{"formula": "ordered Ga0.875Al0.125As", "sg": "F-43m", "case": "B(As), ordered alloy, 16e, Ga×4 at 2.46 Å on average", "xc": "r2SCAN", "nearest-neighbour B–Ga distance, charge state 0 [Å]": 2.05, "displacement of B from the lattice site in charge state 0 [Å]": 0.09}
{"formula": "luzonite Ga3AlAs4", "sg": "P-43m", "case": "interstitial B, an ordered alloy", "xc": "HSE06", "nearest-neighbour B–Ga distance, charge state +1 [Å]": 1.96, "nearest-neighbour B–As distance, charge state -1 [Å]": 1.94}